According to r²SCAN, an As dangling bond (backed by two Ga) near the interface of Al2O3 on As-terminated GaAs(001) (0.7 Å into the GaAs from interface 1, the upper As-terminated (001) face of GaAs against Al2O3, total charge -1, reaction: As-H + H in a bond of the channel → bare As + H2) (remark: one path at one site in one model; the bonds that change differ from those named; the H2 is bound to the site; an end point may not be fully relaxed; not checked against measurements) has an energy of the initial state relative to the neutral dangling bond alone, H2 in the gas and an electron at the conduction edge of GaAs of -1.41 eV.